{"compound": "elementary step CH₃C(O)₂CHC(CH₃)O* + O* → CH₃C(O)₂CHC(CH₂)O* + OH* on Rh(211)", "method": "optB88-vdW//rev-vdW-DF2", "remark": "the same calculation in rev-vdW-DF2 missed its lab check", "reaction barrier referenced to the separately adsorbed reactants [eV]": 0.98}
{"compound": "reaction H2O* + O* → 2 OH* on Ru(0001) precovered with 9.8 CO per nm²", "system": "periodic surface cell of 1.02 square nanometres", "method": "optB88-vdW//rev-vdW-DF2", "remark": "the same calculation in rev-vdW-DF2 missed its lab check on clean surfaces' barriers", "reaction barrier referenced to the separately adsorbed reactants [eV]": 0.68, "reverse activation energy relative to the separately adsorbed products [eV]": 0.57, "ΔE_TS relative to the clean surface (gas-phase reference for both) [eV]": 0.13}
{"compound": "elementary step MoO₂Cl₂* + Al* → MoO₂Cl* + AlCl* on Mo(111)", "method": "rev-vdW-DF2", "remark": "this method missed its lab check", "reaction barrier referenced to the separately adsorbed reactants [eV]": 0.53}
{"compound": "step HCl* + O* → OH* + Cl* on the (111) facet of Ir", "method": "rev-vdW-DF2", "remark": "this method missed its lab check", "reaction barrier referenced to the separately adsorbed reactants [eV]": 0.05}
{"compound": "reaction WH2Cp2* + H* → WHCp2* + H2* on W(110)", "method": "optB88-vdW//rev-vdW-DF2", "remark": "the same calculation in rev-vdW-DF2 missed its lab check; the barrier may be far too high, as the path may not begin at the reactant's lowest pose", "reaction barrier referenced to the separately adsorbed reactants [eV]": 5.40}